DFT results

| Crystal | Space group | Method | ε′(633 nm) | Imaginary part of the dielectric function at 633 nm |
|---|---|---|---|---|
| Sn3Ir2NiLa3 | P-62m | r²SCAN | 3.0 | 20 |
| InSc2O | Cmcm | r²SCAN | 2.2 | 17 |